Computed values

1. CrO6SbSr2 in C2/m: DFT-HSE06 calculated band gap 3.1 eV
2. Nb4Co4Ga2BiSb in I-4: HSEsol calculated band gap 1.3 eV